Simulation summary

With r2SCAN, we obtain for the manganese sulfide Mn2S3 (R-3c, no. 167) a magnetization M of 0.00 μ_B/atom.
Calculations on S (P3221) with HSE06+D3 yield an electron effective mass m* of 0.99 m0.
With PBEsol, we obtain for VGa2 (Fddd) a formation energy of -0.08 eV atom⁻¹.
With r2SCAN, we obtain for BaLaNiSbO6 (Cm) (at 2 GPa) a magnetization M of 0.20 μ_B/atom.
With r2SCAN+D3(BJ), we obtain for Zn2Cd2SSe2Te (Amm2, no. 38) an electron effective mass m* of 0.12 m0.
Calculations on intermetallic Cu5Zn4Al (P4/mmm, no. 123) with PET-OMAD-S (machine-learned potential) yield a single-crystal elastic constant C11 of 123.8 GPa, a single-crystal elastic constant C12 of 124.1 GPa, a single-crystal elastic constant C13 of 116.6 GPa, a single-crystal elastic constant C33 of 134.6 GPa and a single-crystal elastic constant C44 of 89.63 GPa.
With r2SCAN, we obtain for the calcium silicide CaSi2 (P4_332, no. 212) (on the lattice of SrSi2) a lowest zone-center optical phonon frequency (negative if imaginary) of 51.88 1/cm.
Calculations on C2Cl4N3P (Cmcm) (+0.5% biaxial strain in the (001) plane) with r2SCAN+D3(BJ) (remark: doubtful) yield an electron effective mass m* of 4.52 m0.
With PBEsol+U, we obtain for the nickel gallium fluoride NiGaF5 (Immm, no. 71) (on the lattice of ZnGaF5) a max. atomic spin moment ms of 1.823 Bohr magnetons.
Calculations on Sn2Hg2SeTe3 (I4/mmm, no. 139) with r2SCAN yield an average DOS within approximately ±0.2 eV of the Fermi level of 0.316 states/eV per atom.
With HSE06, we obtain for Cu3Au-type PdCu3 a formation energy of -0.16 eV atom⁻¹.
With rev-vdW-DF2, we obtain for PtSSe (R-3m) (R-3m order with 38% unlike pairs) a formation energy of -0.40 eV atom⁻¹.